With PBE+U, we obtain for Sr3ReCrO7 (I4mm) a lattice parameter a of 3.920 Å and a lattice constant c of 21.09 Å. With PBE+U, we obtain for Eu2Pd3AuSi4 (P-4m2) a lattice parameter a of 4.302 Å and a lattice constant c of 10.10 Å. With DFT (PBE), we obtain for a freestanding sheet of ZrSnSe2S2 a lattice parameter a of 3.733 Å, a lattice parameter b of 6.637 Å, an average nearest-neighbor distance ⟨dNN⟩ of 2.588 Å and a thickness between the outermost atoms of 3.102 Å. Calculations on Co2CrFe3O8 (R-3m) (biaxial ε∥ = +1.5%, (0001) plane) with DFT (PBE) yield a lattice parameter a of 5.937 Å, a lattice constant c of 14.52 Å, a ρ of 5.232 g/cm3, an average nearest-neighbor distance ⟨dNN⟩ of 1.946 Å, a minimum distance from Fe to its nearest neighbors of 2.037 Å and a maximum first-shell bond length around iron of 2.062 Å. Calculations on CaCo3Sn4O12 (Im-3) with PBE+U yield a lattice parameter a of 7.809 Å. With PBE+D3(BJ), we obtain for W4S5Se3 (P3m1) a lattice parameter a of 3.200 Å, a lattice constant c of 24.76 Å, a ρ of 8.565 g/cm3 and an average nearest-neighbor distance ⟨dNN⟩ of 2.441 Å. With DFT (PBE), we obtain for Mn2ZrWO8 (Amm2) a lattice parameter a of 6.543 Å, a lattice parameter b of 5.912 Å, a lattice constant c of 8.600 Å, a ρ of 5.121 g/cm3 and an average nearest-neighbor distance ⟨dNN⟩ of 1.837 Å. Calculations on ordered Cd0.6Hg0.4Se (I-4m2) (biaxial ε∥ = -3.6%, (110) plane) with DFT (PBEsol) yield a lattice parameter a of 4.374 Å, a lattice constant c of 29.28 Å, a ρ of 6.744 g/cm3, an average nearest-neighbor distance ⟨dNN⟩ of 2.628 Å, a minimum distance from Se to its nearest neighbors of 2.623 Å and a maximum first-shell bond length around selenium of 2.644 Å.